Task: estimate the r²SCAN result for Ti4Al2CN [P-3m1].
Answer: field gradient Vzz (N) 0.08 ×10²¹ V/m², field gradient's asymmetry (N) 0.00, quadrupole coupling size (N) 0.039 MHz and highest NQR line (N) 0.030 MHz

Q: What does r²SCAN give for ZnMnCrS4 [Imma]?
A: The site moments (Mn) is 3.81 μB and the site moments (Cr) is 2.75 μB.

Task: estimate the r²SCAN+SOC result for Rb₂B₂S₅ [Pnma, No. 62].
Answer: valence spin splitting 0.00 meV, valence spin splitting coefficient α 0.00 eV Å, conduction spin splitting 0.00 meV and conduction spin splitting coefficient α 0.00 eV Å

Task: estimate the r²SCAN result for ordered BeSe₀.₅S₀.₅ [I4̄2d, No. 122].
Answer: distance to the next valence band 0.00 eV